Calculated properties

Q: What does GGA-PBEsol give for rhombohedral ordered Ga0.75Al0.25As [R3m]?
A: The formation energy is -0.3 eV/atom.

Task: estimate the GGA-PBE result for Pr8Mn5C12 [C2/m].
Answer: formation energy -0.1 eV/atom